Simulation summary

PBEsol+D3(BJ) gives ordered GaSb₀.₂₅As₀.₇₅ (P4̄3m) (fixed In₄SbAs₃ cell) a speed of sound (longitudinal, polycrystalline) of 3.640 km/s, a vt (polycrystal) of 2.518 km/s and a θD^el of 265.8 K.
PET-OMat-S (machine-learned potential) gives fluorite-type ScH2 (Fm-3m) a speed of sound (longitudinal, polycrystalline) of 7.430 km/s, a vt (polycrystal) of 4.095 km/s and a θD^el of 650.5 K.